Q: What does DFT (r2SCAN) give for the (010) surface of Ag3(NO3)2(N3) (Cmc21) (ending in N over NO4)?
A: The outward displacement of the outermost N atoms relative to the slab centre is -0.22 Å.

Q: What does DFT (r2SCAN) give for the (101) surface plane of LaAgOS (#129) (top layer La, then AgO)?
A: The outward displacement of the outermost La atoms relative to the slab centre is -0.19 Å.

Q: What does DFT (r2SCAN) give for the (101) surface plane of Rb<sub>2</sub>O<sub>2</sub> (#71) (top layer Rb, then 2 O) (remark: The ionisation energy lies outside the usual range, so it may be wrong)?
A: The outward displacement of the outermost Rb atoms relative to the slab centre is -0.05 Å.

Task: estimate the DFT (r2SCAN) result for the (11-2) surface of K4(H6TeO6)(P4O12)·2H2O (C2/c) (ending in H (out of H2O3) over O (out of K2HO2), O, H, K2HO (out of K2HO2), KO2P, HO3 (out of H2O3) and P).
Answer: outward displacement of the outermost H atoms relative to the slab centre -0.07 Å

Q: What does DFT (r2SCAN) give for the (010) surface plane of Y<sub>2</sub>Co<sub>2</sub>In (#65) (top layer half a plane of In, then Y)?
A: The outward displacement of the outermost In atoms relative to the slab centre is -0.17 Å.

Task: estimate the DFT (r2SCAN) result for the (010) surface of Sr2InIrO6 (P21/c) (ending in O over O).
Answer: outward displacement of the outermost O atoms relative to the slab centre -0.24 Å

Task: estimate the DFT (r2SCAN) result for the (010) surface plane of Sc<sub>5</sub>TiZn<sub>6</sub> (#65) (top layer Sc<sub>2</sub>Zn<sub>2</sub>, then ScTiZn<sub>2</sub>).
Answer: outward displacement of the outermost Zn atoms relative to the slab centre -0.14 Å

Task: estimate the DFT (r2SCAN) result for the (100) surface plane of Y<sub>5</sub>Al<sub>4</sub> (#12) (top layer Y, then Al).
Answer: outward displacement of the outermost Y atoms relative to the slab centre -0.14 Å

Q: What does DFT (r2SCAN) give for the (101) surface of Gd2Au5Al10Si2 (I4/mmm) (ending in Al over Au and Si)?
A: The outward displacement of the outermost Al atoms relative to the slab centre is -0.40 Å.

Q: What does r²SCAN+U give for the (301) surface plane of FeSbO<sub>2</sub>F<sub>2</sub> (#15) (top layer FeSbO<sub>2</sub>F<sub>2</sub>, then FeSbO<sub>2</sub>F<sub>2</sub>)?
A: The outward displacement of the outermost Fe atoms relative to the slab centre is -0.26 Å and the outward displacement of the outermost Sb atoms relative to the slab centre is -0.39 Å.

Task: estimate the DFT (r2SCAN) result for the (10-10) surface plane of La<sub>2</sub>Pd<sub>4</sub>InGa (#164) (top layer half a plane of InGa, then LaPd<sub>2</sub>).
Answer: outward displacement of the outermost In atoms relative to the slab centre -0.02 Å and outward displacement of the outermost Ga atoms relative to the slab centre -0.42 Å

Task: estimate the DFT (r2SCAN) result for the (110) surface plane of YbB<sub>6</sub> (#221) (top layer half a plane of YbB<sub>2</sub>, then 2 B).
Answer: outward displacement of the outermost Yb atoms relative to the slab centre -0.43 Å and outward displacement of the outermost B atoms relative to the slab centre -0.20 Å